{"compound": "YNbGe (yttrium niobium germanide)", "space_group": "P4/nmm", "method": "WC", "remark": "doubtful: the average over energy may be far from the value at the Fermi level itself, and can even change the other way", "mean density of states in a window of roughly ±0.2 eV centred on E_F [states/eV per atom]": 1.068}
{"compound": "hcp Sr", "space_group": "P63/mmc", "method": "HSE06", "mean density of states in a window of roughly ±0.2 eV centred on E_F [states/eV per atom]": 1.020, "mean carrier speed at the Fermi energy [10⁵ m/s]": 4.204}
{"compound": "Co3PtSi4 (cobalt platinum silicide)", "space_group": "R3", "system": "on the lattice of Co3NiSi4", "method": "HSEsol", "mean density of states in a window of roughly ±0.2 eV centred on E_F [states/eV per atom]": 0.295}
{"compound": "ZnAsTe", "space_group": "Pmn21", "system": "on the lattice of CoAsTe", "method": "HSE06", "mean density of states in a window of roughly ±0.2 eV centred on E_F [states/eV per atom]": 0.347}